Calculated properties

PET-OMat-S (machine-learned potential) run on InNi2SbTiZr (Fdd2, orthorhombic) finished: transverse sound velocity v_t of the polycrystalline aggregate = 2.971 km s⁻¹, Debye temperature from elastic constants = 372.2 K
PBEsol run on hafnium iridium silicide Hf2IrSi2, (100) thin film, film thickness ~8 Å, plane indexed on the ordered lattice, Co replacing the outermost Ir atoms finished: mean density of states in a window of roughly ±0.2 eV centred on E_F = 0.832 states/eV per atom, spin polarization around the Fermi energy = 2.66 %, largest single-site spin moment (m_max) = 0.372 μB
r2SCAN run on Ca3Zn (Cmcm), neutral B interstitial, 24-atom cell finished: maximum displacement of a host atom from its unrelaxed position = 0.211 Å
LDA run on marcasite-type osmium ditelluride, (0 1 0)-oriented surface, 12.8-Å-thick slab finished: EA = 4.8 eV
PBEsol run on Ag5Al (Cm), Si substituting for Al, 1 in 6 finished: mean density of states in a window of roughly ±0.4 eV centred on E_F = 0.262 states/eV per atom
PBEsol run on intermetallic Fe2PdNi6 (C2/m, monoclinic) (remark: without LO-TO splitting) finished: ω_max(Γ) = 275 cm-1
PBEsol run on C2Hf3S2Zr (P3m1, trigonal), neutral vacancy on the hafnium sublattice (site 2 of 3), periodic cell with 32 atoms finished: mean density of states in a window of roughly ±0.4 eV centred on E_F = 0.235 states/eV per atom
TPSS run on Cu2ZnO4 (C2/c), neutral Zn-on-Cu antisite, 28-atom cell, from the pure elements (remark: doubtful: it includes the strain energy of another functional's geometry) finished: formation energy = -0.4 eV
r2SCAN+D3(BJ)-ATM run on stannite Cu2GeHgS4 (I-42m, tetragonal), selenium-on-sulfur substitution, sublattice concentration 1/16 finished: calculated largest E_g near the Fermi energy = 0.312 eV, calculated electronic gap between occupied and empty levels = 0.312 eV [observed: undoped Cu2GeHgS4 (high-temperature orthorhombic, Pmn21): band gap 1.6 eV]
PBEsol run on palladium zinc antimonide Pd8Zn2Sb (C2/m, monoclinic) (remark: without LO-TO splitting) finished: ω_max(Γ) = 225 cm-1
PBEsol run on Cs2Se3SnTeZn (Cm, monoclinic) finished: atomic volume = 33 Å^3/atom
r2SCAN run on Cu4P8SiSn3 (C2, monoclinic) finished: average distance from Cu to its 4 nearest neighbors = 2.266 Å